First-principles data

At the r²SCAN level, Y2Pt6Ge in C2/m, no. 12 shows a Fermi-level density of states of 0.36 per eV per atom.

At the r²SCAN level, Hf4FeCo3 in I4/mmm, no. 139 shows a Fermi-level density of states of 0.42 per eV per atom.

At the r²SCAN level, Ba4Pd2Au in I-42d, no. 122 shows a Fermi-level density of states of 0.61 per eV per atom.

According to r²SCAN, ZrTa2Ga in Cmcm, no. 63 has a Fermi-level density of states of 0.85 per eV per atom.

At the r²SCAN level, Zr5MnFe4 in P4/mmm, no. 123 shows a Fermi-level density of states of 0.62 per eV per atom.

At the r²SCAN level, Nb5P3 in Pnma shows a Fermi-level density of states of 0.52 per eV per atom.

At the r²SCAN level, HfRhP in Pnma, no. 62 shows a Fermi-level density of states of 0.065 per eV per atom.

According to r²SCAN, ordered Mg1.5Zn1.5Au in Cmcm, no. 63 has a Fermi-level density of states of 0.31 per eV per atom.